Relaxed structures from a DFT study of these cases:
- (cyclopentadienyl)tris(dimethylamido)hafnium adsorbed on Si(110), with one H on each top Si atom
- the reaction Si-H* + HfCp(NMe2)3 → Si-Hf(C5H5)(NMe2)2* + HNMe2 (HfCp(NMe2)3 = (cyclopentadienyl)tris(dimethylamido)hafnium) on Si(110), with one H on each top Si atom
- the reaction Si-H* + HfCp(NMe2)3 → Si-Hf(NMe2)3* + CpH (HfCp(NMe2)3 = (cyclopentadienyl)tris(dimethylamido)hafnium) on Si(110), with one H on each top Si atom

They can include metastable forms and reference structures, such as a clean host or a free molecule. Learned potentials proposed many of the starting structures, and made any amorphous part.

A slab (C11H47HfN3Si60), relaxed in r2SCAN+rVV10 with the first 24 atoms held:
122
Lattice="11.531 0 0 0 10.8715 0 0 0 32.5" pbc="T T F"
H 0 0.874 6
H 3.844 0.874 6
H 7.687 0.874 6
H 1.922 3.203 6
H 5.766 3.203 6
H 9.609 3.203 6
H 0 6.31 6
H 3.844 6.31 6
H 7.687 6.31 6
H 1.922 8.639 6
H 5.766 8.639 6
H 9.609 8.639 6
Si 0 0 7.214
Si 3.844 0 7.214
Si 7.687 0 7.214
Si 1.922 4.077 7.214
Si 5.766 4.077 7.214
Si 9.609 4.077 7.214
Si 0 5.436 7.214
Si 3.844 5.436 7.214
Si 7.687 5.436 7.214
Si 1.922 9.513 7.214
Si 5.766 9.513 7.214
Si 9.609 9.513 7.214
Si -0.001 1.358 9.13
Si 3.844 1.359 9.128
Si 7.688 1.359 9.13
Si 1.922 2.717 9.127
Si 5.766 2.718 9.127
Si 9.61 2.718 9.129
Si 0 6.795 9.129
Si 3.844 6.796 9.129
Si 7.689 6.795 9.129
Si 1.921 8.153 9.129
Si 5.767 8.152 9.126
Si 9.609 8.154 9.13
Si 7.688 0 11.049
Si 1.923 4.078 11.043
Si 5.766 4.079 11.044
Si 9.611 4.078 11.049
Si 3.844 5.437 11.049
Si 7.689 5.436 11.049
Si 1.922 9.512 11.049
Si 5.767 9.511 11.043
Si 3.845 10.868 11.044
Si 11.53 10.869 11.05
Si 0.001 5.438 11.051
Si 9.607 9.51 11.052
Si 0.001 1.359 12.968
Si 3.847 1.354 12.963
Si 7.686 1.36 12.969
Si 1.925 2.714 12.956
Si 5.764 2.72 12.96
Si 9.609 2.717 12.968
Si 0.001 6.799 12.973
Si 3.843 6.797 12.971
Si 7.686 6.785 12.976
Si 1.924 8.161 12.974
Si 5.768 8.152 12.961
Si 9.606 8.152 12.975
Si 3.855 0.002 14.887
Si 1.919 4.083 14.861
Si 5.752 4.068 14.882
Si 9.611 4.079 14.882
Si 3.841 5.425 14.879
Si 7.679 5.41 14.889
Si 11.529 5.426 14.879
Si 1.931 9.53 14.888
Si 5.772 9.519 14.871
Si 9.611 9.524 14.885
Si 0.004 10.867 14.883
Si 7.689 10.867 14.884
H 0 0.872 16.096
H 3.876 0.901 16.082
H 7.68 0.871 16.097
H 1.911 3.191 16.059
H 5.7 3.164 16.071
H 9.629 3.198 16.09
H 0.008 6.293 16.097
H 3.833 6.294 16.098
H 7.689 6.296 16.094
H 1.925 8.65 16.098
H 5.785 8.617 16.063
H 9.61 8.653 16.1
H 7.506 3.138 17.507
H 4.155 9.581 17.536
H 6.026 5.066 17.599
H 2.005 1.661 17.87
H 2.887 4.172 18.095
H 6.508 10.029 18.193
H 2.85 10.49 18.303
C 7.228 2.902 18.546
C 3.815 10.019 18.487
C 5.814 4.798 18.646
H 7.311 1.818 18.661
C 2.244 2.164 18.795
N 5.89 3.372 18.86
C 2.703 3.493 18.914
H 4.831 5.192 18.898
N 4.78 0.085 19.019
H 7.984 3.367 19.198
H 3.657 9.174 19.176
C 6.062 10.282 19.167
H 6.559 5.333 19.258
H 6.772 0.028 19.72
Hf 4.616 2.016 19.726
H 5.948 9.339 19.724
C 2.163 1.61 20.097
H 1.856 0.604 20.342
C 2.914 3.763 20.287
H 3.281 4.688 20.708
C 2.573 2.599 21.02
H 6.702 3.578 21.45
N 5.646 1.768 21.472
H 4.736 10.785 21.852
H 2.63 2.485 22.092
C 6.474 2.755 22.13
C 5.352 0.661 22.358
H 7.426 2.316 22.466
H 6.274 0.162 22.693
H 5.985 3.177 23.023
H 4.816 0.986 23.265

A slab (C11H47HfN3Si60), relaxed in r2SCAN+rVV10 with the first 24 atoms held:
122
Lattice="11.531 0 0 0 10.8715 0 0 0 32.5" pbc="T T F"
H 0 0.874 6
H 3.844 0.874 6
H 7.687 0.874 6
H 1.922 3.203 6
H 5.766 3.203 6
H 9.609 3.203 6
H 0 6.31 6
H 3.844 6.31 6
H 7.687 6.31 6
H 1.922 8.639 6
H 5.766 8.639 6
H 9.609 8.639 6
Si 0 0 7.214
Si 3.844 0 7.214
Si 7.687 0 7.214
Si 1.922 4.077 7.214
Si 5.766 4.077 7.214
Si 9.609 4.077 7.214
Si 0 5.436 7.214
Si 3.844 5.436 7.214
Si 7.687 5.436 7.214
Si 1.922 9.513 7.214
Si 5.766 9.513 7.214
Si 9.609 9.513 7.214
Si 0.001 1.359 9.13
Si 3.843 1.359 9.129
Si 7.688 1.359 9.129
Si 1.922 2.719 9.13
Si 5.765 2.717 9.128
Si 9.61 2.716 9.125
Si 0.001 6.795 9.13
Si 3.843 6.795 9.128
Si 7.688 6.797 9.127
Si 1.922 8.154 9.128
Si 5.765 8.154 9.129
Si 9.611 8.154 9.129
Si 5.766 4.077 11.046
Si 9.611 4.077 11.041
Si 3.844 5.435 11.047
Si 7.688 5.435 11.042
Si 1.921 9.511 11.047
Si 5.764 9.515 11.048
Si 9.611 9.513 11.05
Si 7.687 10.869 11.047
Si 0.002 0.002 11.052
Si 3.841 0.001 11.05
Si 1.922 4.077 11.051
Si 0.001 5.436 11.05
Si 0.004 1.358 12.977
Si 3.843 1.363 12.969
Si 7.687 1.356 12.965
Si 1.922 2.727 12.979
Si 5.766 2.717 12.965
Si 9.608 2.713 12.954
Si 3.846 6.796 12.965
Si 7.686 6.795 12.959
Si 11.529 6.79 12.976
Si 1.922 8.151 12.966
Si 5.767 8.156 12.967
Si 9.61 8.152 12.969
Si 1.924 4.099 14.894
Si 5.762 4.081 14.875
Si 9.595 4.078 14.86
Si 3.851 5.436 14.879
Si 7.678 5.428 14.866
Si 11.516 5.422 14.892
Si 1.934 9.519 14.875
Si 5.771 9.52 14.882
Si 9.611 9.52 14.88
Si 0.007 10.858 14.89
Si 3.85 10.866 14.878
Si 7.691 10.865 14.879
H 0.006 0.86 16.104
H 3.844 0.865 16.095
H 7.693 0.869 16.092
H 1.942 3.215 16.098
H 5.767 3.211 16.091
H 9.578 3.175 16.051
H 3.88 6.319 16.083
H 7.67 6.309 16.071
H 11.473 6.296 16.105
H 1.957 8.634 16.08
H 5.775 8.648 16.096
H 9.603 8.644 16.093
H 1.865 6.335 17.469
H 0.257 8.184 17.633
H 11.18 3.73 17.768
H 9.211 6.948 17.815
H 8.77 4.304 18.002
H 0.904 2.572 18.202
H 10.732 2.175 18.495
C 11.471 2.994 18.524
C 1.826 6.223 18.564
C 8.932 6.412 18.711
C 0.327 8.06 18.725
C 8.71 5.019 18.809
H 1.996 5.173 18.808
H 2.663 6.81 18.971
N 0.553 6.678 19.095
H 1.155 8.702 19.066
H 10.939 8.446 19.167
N 0.049 3.603 19.831
C 8.758 6.974 19.996
C 8.396 4.721 20.158
Hf 10.825 5.47 20.157
H 8.86 8.017 20.257
H 1.596 2.328 20.486
H 8.179 3.739 20.554
C 0.599 2.676 20.796
H 11.5 1.779 20.91
C 8.425 5.929 20.89
H 1.36 7.213 21.71
H 0.697 3.153 21.771
H 8.233 6.039 21.946
N 11.404 5.785 22.082
C 0.867 6.727 22.553
H 10.021 4.387 22.836
C 10.745 5.127 23.189
H 1.637 6.226 23.158
H 0.419 7.508 23.187
H 11.469 4.593 23.824
H 10.209 5.839 23.838

A slab (C11H47HfN3Si60), relaxed in r2SCAN+rVV10 with the first 24 atoms held:
122
Lattice="11.531 0 0 0 10.8715 0 0 0 32.5" pbc="T T F"
H 0 0.874 6
H 3.844 0.874 6
H 7.687 0.874 6
H 1.922 3.203 6
H 5.766 3.203 6
H 9.609 3.203 6
H 0 6.31 6
H 3.844 6.31 6
H 7.687 6.31 6
H 1.922 8.639 6
H 5.766 8.639 6
H 9.609 8.639 6
Si 0 0 7.214
Si 3.844 0 7.214
Si 7.687 0 7.214
Si 1.922 4.077 7.214
Si 5.766 4.077 7.214
Si 9.609 4.077 7.214
Si 0 5.436 7.214
Si 3.844 5.436 7.214
Si 7.687 5.436 7.214
Si 1.922 9.513 7.214
Si 5.766 9.513 7.214
Si 9.609 9.513 7.214
Si 0 1.36 9.129
Si 3.844 1.361 9.127
Si 7.687 1.358 9.13
Si 1.921 2.719 9.129
Si 5.766 2.717 9.128
Si 9.608 2.717 9.129
Si 3.844 6.794 9.13
Si 7.687 6.795 9.128
Si 11.53 6.795 9.129
Si 1.921 8.152 9.126
Si 5.765 8.153 9.127
Si 9.609 8.155 9.129
Si 0.001 0.001 11.049
Si 3.844 0.002 11.046
Si 1.92 4.078 11.049
Si 5.766 4.075 11.047
Si 9.607 4.074 11.05
Si 3.844 5.434 11.05
Si 7.687 5.436 11.047
Si 11.527 5.434 11.049
Si 1.923 9.514 11.04
Si 5.764 9.514 11.044
Si 9.61 9.515 11.048
Si 7.687 0.001 11.051
Si -0.001 1.36 12.971
Si 3.842 1.36 12.968
Si 7.684 1.352 12.978
Si 1.921 2.72 12.969
Si 5.766 2.718 12.967
Si 9.606 2.715 12.972
Si 3.845 6.792 12.971
Si 7.688 6.801 12.963
Si 11.528 6.795 12.967
Si 1.921 8.149 12.953
Si 5.764 8.157 12.963
Si 9.609 8.159 12.969
Si 1.923 4.085 14.883
Si 5.777 4.092 14.874
Si 9.611 4.087 14.88
Si 0.003 5.43 14.881
Si 3.847 5.426 14.887
Si 7.695 5.437 14.874
Si 1.917 9.514 14.859
Si 5.752 9.514 14.878
Si 9.606 9.52 14.887
Si 3.838 10.859 14.875
Si 7.676 10.856 14.896
Si 11.529 10.861 14.879
H 0.015 0.86 16.096
H 3.836 0.856 16.088
H 7.672 0.867 16.103
H 1.914 3.206 16.093
H 5.799 3.209 16.08
H 9.604 3.217 16.096
H 0.002 6.304 16.095
H 3.847 6.302 16.101
H 7.699 6.314 16.086
H 1.907 8.619 16.054
H 5.715 8.622 16.073
H 9.623 8.636 16.093
H 4.166 2.639 17.54
H 7.485 9.12 17.544
H 6.052 7.184 17.684
H 2.012 10.564 17.821
H 2.903 8.056 18.093
H 2.837 1.751 18.285
H 6.489 2.245 18.313
C 3.797 2.224 18.489
C 7.197 9.4 18.57
H 7.249 10.489 18.635
C 5.83 7.472 18.724
C 2.225 10.066 18.756
C 2.687 8.741 18.9
N 5.873 8.906 18.902
H 4.852 7.066 18.982
N 4.743 1.295 19.069
H 3.619 3.081 19.159
H 7.966 8.986 19.242
C 6.013 1.979 19.27
H 6.58 6.97 19.355
H 6.709 1.36 19.84
H 5.87 2.915 19.832
Hf 4.569 10.234 19.764
C 2.099 10.631 20.05
H 1.779 0.765 20.276
C 2.855 8.484 20.281
H 3.214 7.564 20.72
C 2.485 9.651 20.993
H 6.695 8.708 21.484
N 5.559 10.466 21.536
H 4.568 1.402 21.941
H 2.507 9.774 22.066
C 6.426 9.504 22.18
C 5.212 0.672 22.438
H 7.354 9.978 22.532
H 6.109 1.206 22.788
H 5.951 9.042 23.06
H 4.684 0.31 23.335

A slab (C11H47HfN3Si60), relaxed in r2SCAN+rVV10 with the first 24 atoms held:
122
Lattice="11.531 0 0 0 10.8715 0 0 0 32.5" pbc="T T F"
H 0 0.874 6
H 3.844 0.874 6
H 7.687 0.874 6
H 1.922 3.203 6
H 5.766 3.203 6
H 9.609 3.203 6
H 0 6.31 6
H 3.844 6.31 6
H 7.687 6.31 6
H 1.922 8.639 6
H 5.766 8.639 6
H 9.609 8.639 6
Si 0 0 7.214
Si 3.844 0 7.214
Si 7.687 0 7.214
Si 1.922 4.077 7.214
Si 5.766 4.077 7.214
Si 9.609 4.077 7.214
Si 0 5.436 7.214
Si 3.844 5.436 7.214
Si 7.687 5.436 7.214
Si 1.922 9.513 7.214
Si 5.766 9.513 7.214
Si 9.609 9.513 7.214
Si 0 1.359 9.128
Si 3.844 1.359 9.129
Si 7.687 1.358 9.13
Si 1.922 2.718 9.129
Si 5.766 2.718 9.13
Si 9.609 2.717 9.126
Si 0 6.797 9.126
Si 3.844 6.795 9.129
Si 7.687 6.796 9.128
Si 1.923 8.154 9.129
Si 5.765 8.155 9.129
Si 9.609 8.154 9.13
Si 0 0.001 11.047
Si 3.843 0.001 11.05
Si 1.923 4.077 11.048
Si 9.608 4.079 11.042
Si 0.001 5.435 11.042
Si 3.845 5.436 11.048
Si 7.686 5.437 11.045
Si 1.922 9.512 11.049
Si 5.765 9.513 11.049
Si 7.687 0 11.05
Si 5.766 4.076 11.05
Si 9.61 9.512 11.051
Si 0 1.363 12.964
Si 3.844 1.359 12.97
Si 7.688 1.359 12.97
Si 1.923 2.721 12.97
Si 5.766 2.719 12.973
Si 9.608 2.722 12.96
Si 0 6.79 12.962
Si 3.844 6.793 12.969
Si 7.685 6.795 12.965
Si 1.922 8.151 12.969
Si 5.765 8.156 12.97
Si 9.61 8.151 12.971
Si 1.924 4.082 14.887
Si 5.765 4.086 14.885
Si 9.601 4.09 14.868
Si 0.001 5.421 14.871
Si 3.844 5.43 14.884
Si 7.68 5.435 14.879
Si 1.922 9.522 14.878
Si 5.769 9.522 14.883
Si 9.613 9.52 14.883
Si 0.001 10.865 14.871
Si 3.844 10.863 14.882
Si 7.692 10.864 14.883
H 0.001 0.873 16.078
H 3.839 0.865 16.095
H 7.697 0.867 16.097
H 1.92 3.198 16.093
H 5.767 3.214 16.1
H 9.59 3.193 16.063
H 0.007 6.32 16.062
H 3.852 6.314 16.09
H 7.678 6.316 16.086
H 1.917 8.65 16.093
H 5.774 8.647 16.094
H 9.618 8.651 16.102
H 9.927 6.313 17.578
H 1.767 6.793 17.585
H 11.236 3.116 17.775
H 2.686 4.677 18.13
H 8.698 4.007 18.207
H 10.434 1.626 18.304
H 0.673 1.727 18.268
C 11.289 2.296 18.499
C 9.528 6.048 18.546
H 0.434 7.483 18.523
C 1.354 6.905 18.599
C 8.884 4.835 18.876
C 2.353 4.833 19.168
N 1.125 5.617 19.214
H 2.083 7.5 19.172
H 2.21 3.853 19.628
H 3.174 5.343 19.695
C 9.578 6.85 19.712
H 10.011 7.836 19.79
N 11.31 2.797 19.854
Hf 11.05 4.796 20.18
C 8.535 4.888 20.249
H 0.861 1.158 20.626
H 10.635 1.003 20.758
C 11.465 1.725 20.809
H 8.034 4.106 20.802
C 8.958 6.136 20.761
H 11.51 2.121 21.825
H 8.849 6.474 21.78
H 1.931 5.744 21.874
N 0.023 4.916 22.15
C 1.257 5.457 22.682
H 9.728 4.11 22.821
C 10.653 4.539 23.216
H 1.775 4.722 23.316
H 1.074 6.347 23.304
H 11.106 3.781 23.874
H 10.382 5.397 23.852

A slab (C11H47HfN3Si60), relaxed in r2SCAN+rVV10 with the first 24 atoms held:
122
Lattice="11.531 0 0 0 10.8715 0 0 0 32.5" pbc="T T F"
H 0 0.874 6
H 3.844 0.874 6
H 7.687 0.874 6
H 1.922 3.203 6
H 5.766 3.203 6
H 9.609 3.203 6
H 0 6.31 6
H 3.844 6.31 6
H 7.687 6.31 6
H 1.922 8.639 6
H 5.766 8.639 6
H 9.609 8.639 6
Si 0 0 7.214
Si 3.844 0 7.214
Si 7.687 0 7.214
Si 1.922 4.077 7.214
Si 5.766 4.077 7.214
Si 9.609 4.077 7.214
Si 0 5.436 7.214
Si 3.844 5.436 7.214
Si 7.687 5.436 7.214
Si 1.922 9.513 7.214
Si 5.766 9.513 7.214
Si 9.609 9.513 7.214
Si 0 1.361 9.127
Si 3.844 1.359 9.13
Si 7.687 1.358 9.129
Si 1.923 2.718 9.128
Si 5.766 2.717 9.127
Si 9.608 2.718 9.129
Si 0 6.795 9.128
Si 3.845 6.795 9.129
Si 7.686 6.795 9.129
Si 1.923 8.152 9.126
Si 5.765 8.155 9.131
Si 9.609 8.152 9.128
Si 1.924 4.078 11.046
Si 5.765 4.075 11.045
Si 9.607 4.079 11.048
Si 0 5.434 11.046
Si 7.685 5.439 11.05
Si 1.923 9.513 11.042
Si 9.61 9.513 11.044
Si 0 10.87 11.043
Si 7.687 10.87 11.047
Si 3.844 0.001 11.052
Si 3.846 5.437 11.051
Si 5.764 9.511 11.054
Si 3.843 1.354 12.978
Si 7.689 1.356 12.966
Si 11.529 1.358 12.961
Si 1.921 2.713 12.961
Si 5.767 2.713 12.961
Si 9.609 2.719 12.968
Si -0.001 6.795 12.964
Si 3.846 6.791 12.977
Si 7.687 6.805 12.967
Si 1.923 8.15 12.957
Si 5.762 8.163 12.985
Si 9.611 8.156 12.964
Si 1.913 4.076 14.87
Si 5.78 4.085 14.864
Si 9.609 4.089 14.879
Si 0.001 5.43 14.875
Si 3.843 5.406 14.881
Si 7.692 5.437 14.873
Si 1.918 9.517 14.863
Si 5.764 9.534 14.903
Si 9.61 9.518 14.877
Si 3.833 10.867 14.901
Si 7.695 10.868 14.882
Si 11.529 10.863 14.871
H 3.788 0.868 16.115
H 7.727 0.881 16.086
H 11.529 0.869 16.08
H 1.887 3.192 16.077
H 5.813 3.207 16.07
H 9.608 3.219 16.095
H 0.009 6.302 16.091
H 3.84 6.273 16.098
H 7.682 6.305 16.092
H 1.905 8.618 16.057
H 9.615 8.644 16.091
H 5.774 8.653 16.112
H 5.75 1.34 17.371
H 3.892 3.007 17.457
H 4.017 7.786 17.618
H 1.043 9.85 17.924
H 1.246 1.634 18.119
H 2.452 8.167 18.342
C 5.666 1.267 18.465
C 3.912 2.869 18.55
C 3.497 7.965 18.572
H 5.994 0.263 18.747
H 6.09 8.55 18.743
C 1.097 10.411 18.845
C 1.196 0.944 18.948
N 4.31 1.529 18.913
H 6.38 1.986 18.894
H 2.922 3.109 18.936
H 4.619 3.614 18.949
H 3.545 7.021 19.138
N 4.105 9.051 19.308
C 5.472 8.683 19.645
Hf 3.381 0.011 19.914
H 5.498 7.73 20.195
C 1.085 9.873 20.156
C 1.252 1.279 20.32
H 5.942 9.441 20.273
H 1.03 8.826 20.412
H 1.349 2.273 20.732
C 1.177 0.078 21.069
H 5.21 2.079 21.452
N 4.372 0.177 21.689
H 1.198 -0.001 22.146
C 5.097 1.31 22.218
H 3.693 9.144 22.265
H 6.101 1.016 22.56
C 4.227 10.004 22.681
H 5.206 9.642 23.029
H 4.585 1.76 23.083
H 3.674 10.347 23.57

A slab (C11H47HfN3Si60), relaxed in r2SCAN+rVV10 with the first 24 atoms held:
122
Lattice="11.531 0 0 0 10.8715 0 0 0 32.5" pbc="T T F"
H 0 0.874 6
H 3.844 0.874 6
H 7.687 0.874 6
H 1.922 3.203 6
H 5.766 3.203 6
H 9.609 3.203 6
H 0 6.31 6
H 3.844 6.31 6
H 7.687 6.31 6
H 1.922 8.639 6
H 5.766 8.639 6
H 9.609 8.639 6
Si 0 0 7.214
Si 3.844 0 7.214
Si 7.687 0 7.214
Si 1.922 4.077 7.214
Si 5.766 4.077 7.214
Si 9.609 4.077 7.214
Si 0 5.436 7.214
Si 3.844 5.436 7.214
Si 7.687 5.436 7.214
Si 1.922 9.513 7.214
Si 5.766 9.513 7.214
Si 9.609 9.513 7.214
Si 0 1.358 9.128
Si 3.844 1.358 9.13
Si 7.687 1.36 9.126
Si 1.922 2.717 9.128
Si 5.765 2.719 9.129
Si 9.609 2.717 9.126
Si 0 6.796 9.128
Si 3.844 6.796 9.128
Si 7.687 6.795 9.13
Si 1.922 8.154 9.129
Si 5.765 8.154 9.129
Si 9.609 8.154 9.129
Si 1.921 4.079 11.044
Si 5.765 4.079 11.048
Si 9.609 4.079 11.042
Si -0.001 5.439 11.048
Si 3.843 5.438 11.048
Si 1.923 9.511 11.049
Si 0 10.869 11.046
Si 7.687 10.87 11.042
Si 7.688 5.438 11.051
Si 5.767 9.509 11.05
Si 9.608 9.511 11.05
Si 3.845 10.87 11.05
Si 0.002 1.358 12.963
Si 3.843 1.36 12.969
Si 7.685 1.361 12.956
Si 1.922 2.72 12.961
Si 5.764 2.721 12.968
Si 9.611 2.716 12.955
Si 3.844 6.795 12.969
Si 7.691 6.786 12.981
Si 11.529 6.797 12.971
Si 5.769 8.149 12.971
Si 1.921 8.155 12.971
Si 9.606 8.159 12.977
Si 0.002 0.002 14.881
Si 1.926 4.087 14.871
Si 5.763 4.079 14.886
Si 9.618 4.07 14.871
Si 0 5.425 14.879
Si 3.847 5.429 14.88
Si 7.692 5.413 14.896
Si 1.919 9.523 14.883
Si 5.762 9.521 14.879
Si 9.607 9.534 14.889
Si 3.841 10.866 14.882
Si 7.679 10.87 14.866
H 0.018 0.892 16.082
H 3.842 0.867 16.096
H 7.651 0.894 16.062
H 1.932 3.201 16.074
H 5.743 3.196 16.091
H 9.654 3.166 16.063
H 3.842 6.302 16.094
H 7.698 6.295 16.103
H 11.517 6.302 16.091
H 1.916 8.648 16.096
H 5.772 8.654 16.097
H 9.6 8.653 16.097
H 7.819 2.682 17.605
H 9.482 0.964 17.697
H 9.369 4.86 17.875
H 1.323 2.188 17.996
H 0.753 4.576 17.972
H 10.29 10.329 18.132
H 8.529 10.461 18.289
C 9.475 0.142 18.418
C 7.927 3.28 18.498
C 8.735 4.432 18.638
C 0.53 4.479 19.047
C 1.046 2.16 19.062
H 0.686 1.157 19.294
H 11.339 5.253 19.312
N 0.036 3.158 19.373
H 1.969 2.336 19.636
H 1.464 4.697 19.586
C 7.282 3.046 19.737
N 9.652 0.628 19.768
H 6.604 2.232 19.951
C 8.591 4.91 19.959
Hf 9.755 2.63 20.155
H 9.088 5.771 20.384
H 10.544 9.715 20.458
C 7.692 4.054 20.639
H 8.793 9.8 20.696
C 9.717 10.399 20.706
H 7.381 4.154 21.667
H 9.878 10.767 21.72
H 0.6 3.273 22.082
N 10.15 2.603 22.151
H 8.217 1.899 22.609
C 11.368 3.012 22.816
C 9.123 2.255 23.11
H 0.234 2.207 23.453
H 11.203 3.884 23.467
H 8.842 3.109 23.747
H 9.46 1.449 23.779

A slab (C9H40HfN2Si60), relaxed in r2SCAN+rVV10 with the first 24 atoms held:
112
Lattice="11.531 0 0 0 10.8715 0 0 0 32.5" pbc="T T F"
H 0 0.874 6
H 3.844 0.874 6
H 7.687 0.874 6
H 1.922 3.203 6
H 5.766 3.203 6
H 9.609 3.203 6
H 0 6.309 6
H 3.844 6.309 6
H 7.687 6.309 6
H 1.922 8.639 6
H 5.766 8.639 6
H 9.609 8.639 6
Si 0 0 7.214
Si 3.844 0 7.214
Si 7.687 0 7.214
Si 1.922 4.077 7.214
Si 5.766 4.077 7.214
Si 9.609 4.077 7.214
Si 0 5.436 7.214
Si 3.844 5.436 7.214
Si 7.687 5.436 7.214
Si 1.922 9.513 7.214
Si 5.766 9.513 7.214
Si 9.609 9.513 7.214
Si 3.844 1.366 9.122
Si 7.692 1.354 9.131
Si 11.527 1.355 9.129
Si 1.916 2.719 9.131
Si 5.773 2.719 9.13
Si 9.609 2.717 9.126
Si 3.845 6.792 9.127
Si 7.695 6.799 9.127
Si 11.523 6.799 9.125
Si 1.922 8.146 9.116
Si 5.767 8.149 9.121
Si 9.609 8.166 9.157
Si 1.907 4.091 11.044
Si 5.783 4.087 11.045
Si 9.609 4.074 11.045
Si 3.846 5.427 11.043
Si 11.517 5.451 11.047
Si 1.92 9.509 11.023
Si 5.767 9.509 11.032
Si 3.842 10.868 11.028
Si 7.693 10.86 11.049
Si 11.528 10.861 11.045
Si 7.701 5.452 11.053
Si 9.61 9.497 11.12
Si 3.839 1.402 12.911
Si 9.614 2.68 12.942
Si 1.923 8.148 12.933
Si 5.764 8.148 12.947
Si 0.007 1.33 12.969
Si 7.691 1.327 12.976
Si 1.904 2.727 12.956
Si 5.782 2.713 12.951
Si 3.843 6.792 12.955
Si 7.704 6.809 12.983
Si 11.515 6.809 12.972
Si 9.611 8.194 13.118
Si 3.84 0.053 14.8
Si 9.613 4.043 14.841
Si 7.692 5.38 14.846
Si 1.947 9.557 14.797
Si 5.738 9.565 14.81
Si 1.921 4.084 14.877
Si 5.755 4.066 14.867
Si 3.844 5.427 14.869
Si 11.518 5.406 14.852
Si 7.73 10.819 14.891
Si 11.505 10.833 14.886
Si 9.627 9.421 15.185
H 0.122 0.896 16.046
H 3.837 0.897 16.037
H 2.101 8.657 15.972
H 5.558 8.697 16.009
H 7.588 0.884 16.056
H 1.924 3.213 16.096
H 5.751 3.199 16.086
H 9.611 3.188 16.072
H 7.739 6.205 16.087
H 3.856 6.295 16.09
H 11.441 6.274 16.065
H 6.904 7.83 17.013
H 1.331 7.065 17.407
H 0.879 8.752 17.629
H 9.089 0.732 17.681
H 10.57 1.654 17.86
C 7.362 8.098 17.948
Hf 9.775 8.833 17.997
C 0.881 7.77 18.116
H 6.998 10.292 18.058
C 9.94 0.899 18.348
H 11.457 5.306 18.416
N 11.064 7.368 18.49
C 7.411 9.399 18.506
N 10.685 10.546 18.579
H 8.144 6.157 18.665
C 8.009 7.215 18.831
H 1.021 0.589 18.922
H 1.537 7.834 18.995
C 11.093 6.069 19.12
H 9.562 1.328 19.289
C 0.299 10.801 19.425
H 10.106 5.77 19.462
C 8.094 9.317 19.741
H 0.81 9.877 19.69
C 8.479 7.967 19.935
H 0.245 6.066 19.981
H 11.527 0.428 20.358
H 8.308 10.139 20.407
H 9.036 7.586 20.777

A slab (C9H40HfN2Si60), relaxed in r2SCAN+rVV10 with the first 24 atoms held:
112
Lattice="11.531 0 0 0 10.8715 0 0 0 32.5" pbc="T T F"
H 0 0.874 6
H 3.844 0.874 6
H 7.687 0.874 6
H 1.922 3.203 6
H 5.766 3.203 6
H 9.609 3.203 6
H 0 6.31 6
H 3.844 6.31 6
H 7.687 6.31 6
H 1.922 8.639 6
H 5.766 8.639 6
H 9.609 8.639 6
Si 0 0 7.214
Si 3.844 0 7.214
Si 7.687 0 7.214
Si 1.922 4.077 7.214
Si 5.766 4.077 7.214
Si 9.609 4.077 7.214
Si 0 5.436 7.214
Si 3.844 5.436 7.214
Si 7.687 5.436 7.214
Si 1.922 9.513 7.214
Si 5.766 9.513 7.214
Si 9.609 9.513 7.214
Si 3.844 1.366 9.122
Si 7.692 1.354 9.131
Si 11.526 1.355 9.13
Si 1.915 2.719 9.131
Si 5.773 2.719 9.13
Si 9.609 2.718 9.125
Si 3.845 6.792 9.127
Si 7.695 6.8 9.128
Si 11.523 6.8 9.125
Si 1.921 8.146 9.117
Si 5.767 8.149 9.121
Si 9.609 8.167 9.157
Si 1.907 4.092 11.045
Si 5.783 4.089 11.044
Si 9.609 4.074 11.045
Si 3.845 5.427 11.044
Si 11.517 5.453 11.049
Si 1.92 9.508 11.024
Si 5.766 9.509 11.032
Si 3.842 10.868 11.028
Si 7.692 10.859 11.047
Si 11.528 10.86 11.046
Si 7.701 5.453 11.053
Si 9.609 9.496 11.121
Si 3.84 1.404 12.909
Si 5.782 2.715 12.949
Si 9.614 2.677 12.938
Si 1.922 8.149 12.936
Si 5.763 8.148 12.947
Si 0.008 1.328 12.971
Si 7.69 1.328 12.971
Si 1.904 2.727 12.956
Si 3.842 6.792 12.956
Si 7.703 6.809 12.984
Si 11.513 6.81 12.975
Si 9.609 8.195 13.121
Si 3.844 0.056 14.799
Si 9.609 4.039 14.836
Si 7.691 5.378 14.845
Si 1.951 9.56 14.799
Si 5.74 9.566 14.809
Si 1.919 4.083 14.878
Si 5.754 4.067 14.867
Si 3.842 5.427 14.87
Si 11.513 5.401 14.851
Si 7.729 10.824 14.887
Si 11.504 10.833 14.891
Si 9.623 9.423 15.189
H 3.84 0.9 16.036
H 7.582 0.891 16.049
H 2.118 8.662 15.975
H 5.565 8.701 16.011
H 0.119 0.896 16.051
H 1.923 3.212 16.096
H 5.75 3.198 16.086
H 9.606 3.184 16.066
H 7.748 6.199 16.089
H 3.854 6.294 16.091
H 11.427 6.259 16.071
H 6.889 7.782 17.031
H 1.243 7.108 17.375
H 0.753 8.79 17.53
H 8.963 0.782 17.752
H 10.456 1.702 17.808
C 7.334 8.087 17.961
Hf 9.733 8.868 18.008
H 6.927 10.276 18.002
C 0.809 7.835 18.071
C 9.859 0.959 18.353
H 11.44 5.366 18.534
N 11.025 7.425 18.532
C 7.353 9.406 18.479
N 10.618 10.609 18.553
H 0.974 0.657 18.739
H 8.146 6.184 18.745
C 7.988 7.244 18.877
H 1.51 7.971 18.906
C 11.099 6.157 19.218
C 0.289 0.015 19.31
H 9.552 1.408 19.31
H 10.131 5.866 19.618
H 0.816 9.97 19.57
C 8.026 9.374 19.722
H 0.288 6.2 20.047
C 8.434 8.038 19.961
H 0.05 0.543 20.245
H 8.219 10.22 20.364
H 8.99 7.694 20.82
